Simulation summary

amorphous InGaZnO4 of low density (4.75 g/cm³), O atom (neighbours Ga at 1.82 Å (which has 4 O), Zn at 1.95 Å (4 O), In at 2.02 Å (6 O), In at 2.61 Å (6 O); 3.82 Å from the defect) at an O vacancy (charge +2; the missing O was bonded to 1 In, 1 Ga and 1 Zn; nearest metals Zn at 2.3 Å, In at 3.3 Å, Ga at 3.3 Å and In at 3.6 Å), 1 eV broadening, energy scale calibrated to ZnO's measured peak / LAK with a full core hole on r²SCAN geometries (remark: not checked against measurements; a learned potential made the glass) / peak cross-section of the O K-edge absorption (1st of 5 peaks) 0.70 Mb / peak cross-section of the O K-edge absorption (2nd of 5 peaks) 0.83 Mb / peak cross-section of the O K-edge absorption (3rd of 5 peaks) 0.89 Mb / peak cross-section of the O K-edge absorption (4th of 5 peaks) 0.36 Mb / peak cross-section of the O K-edge absorption (5th of 5 peaks) 0.46 Mb
amorphous Ga-Zn-O with Ga:Zn = 2:1, O atom (neighbours Ga at 1.87 Å (which has 4 O), Ga at 1.89 Å (4 O), Ga at 1.92 Å (5 O)), no defects, quench #6, broadening = 1 eV, energy calibrated to expt. ZnO peak / LAK with a full core hole on r²SCAN geometries (remark: not checked against measurements; a learned potential made the glass) / peak cross-section of the O K-edge absorption (1st of 2 peaks) 1.22 Mb / peak cross-section of the O K-edge absorption (2nd of 2 peaks) 0.73 Mb